an isolated pair of neutral Mo and Rh atoms, lowest electronic state found, spin-unrestricted; scalar-relativistic r2SCAN; expectation value of the total spin-squared operator S² at r = 0.3 Å: 0.76; expectation value of the total spin-squared operator S² at r = 0.35 Å: 3.76; expectation value of the total spin-squared operator S² at r = 0.4 Å: 0.75; expectation value of the total spin-squared operator S² at r = 0.45 Å: 1.67; expectation value of the total spin-squared operator S² at r = 0.5 Å: 3.80; expectation value of the total spin-squared operator S² at r = 0.6 Å: 8.75